| Crystal | Space group | Case | Method | Remark | Result |
|---|---|---|---|---|---|
| MoSi₂ | I4/mmm | Be_Si | RPBE on r2SCAN geometries | not checked against measurements; may not be converged with the cell's size | solution energy of Be relative to bulk Be and bulk Si 0.41 eV |
| clean Ge(100)-p(2×2) with buckled dimers | - | O atom (bonded to C and Si, and to Ge of the surface) of intact adsorbed Si(OEt)4, adsorbed at an areal density of 0.78/nm² | r2SCAN on r2SCAN+rVV10 geometries | - | Bader effective charge of oxygen in the ground state -1.36 e; Bader charge on core-ionised O, counting the hole's positive charge -0.82 e; ΔN_Bader of the adsorbate (core-hole state minus ground state, overestimates charge transfer) 0.20 |
| thermal ALD of Cu on Cu(111) using Cu(hfac)(cod) followed by SiH₄ | - | doses: 10 Pa for 2 s then 100 Pa for 10 s, with 5 s purges, cod: 1,5-cyclooctadiene, hfac: hexafluoroacetylacetonate | a mean-field microkinetic model on optB88-vdW//rev-vdW-DF2 (worse than guessing on published processes) | this model missed its lab check; the precursor already loosens a ligand as it lands; the model has no sink for the precursor's carbon, so any that stays limits growth; no growth of Cu, with solid Si favoured; that may be false, as this functional puts deposition too far uphill | net Cu growth per cycle at 100 °C 0.050 atoms/nm² |
| HfZrO₄ | Pc | Al_Zr-Si_Hf pair, polar orthorhombic phase, Hf and Zr in alternate (001) planes, charge 0, spin 1/2, about C1 symmetry, nucleus: Zr with 7 O at 2.03 to 2.33 Å, 3.58 Å from the atom with the most spin | PBEsol on HSE06 geometries | a lower, rearranged state exists; the isotropic part lacks core polarization | ⁹¹Zr anisotropic hyperfine coupling constant b (A∥ = a + 2b) -0.28 MHz |
| reaction Ni(CH2CHCH2)(Cp)* → Ni(CH2CHCH)(Cp)* + H* on Ni-terminated δ-Ni2Si(100) (axes b < a < c) precovered with 1.9 CH2CHCH2 per nm² | - | cell cross-section 1.05 nm^2 | RPBE//rev-vdW-DF2 | the layer rearranges into a higher form than its reference, and a lower one may exist | transition-state energy referenced to the vapour-phase reactant 1.19 eV |
| substitutional Be on the W site in amorphous WSi₂ | - | averaged over the different sites | r2SCAN | a learned potential made the glass | on-site magnetic moment of Be 0 μ_B; distance between Be and the closest atom 2.29 Å |
| m-HfO₂ | - | W_Hf-Vac_O pair, charge 0, spin 1, on the O site with 4 Hf at a mean 2.20 Å, about C1 symmetry, nucleus: W with 6 O at 2.06 to 2.19 Å, part of the defect and with the most spin | PBEsol on HSE06 geometries | transition-metal guests' couplings missed their lab check; much of the isotropic part may be the PAW potential's error; the PAW potential made test molecules' isotropic parts too large; the orbital term is left out, and may be large; the isotropic part lacks core polarization | ¹⁸³W isotropic hyperfine coupling constant -87.6 MHz |
| baddeleyite (ZrO₂) | - | As_Zr, net magnetization 0 μB (q = +1), 1 μB (q = 0) | DD-r2SCAN | one charge is never the lowest (negative U); one vibration describes it poorly; the host also self-traps holes; such values missed their lab check | 0 K emission peak width (FWHM) for capture of a VBM hole by the 0 charge state 0.47 eV |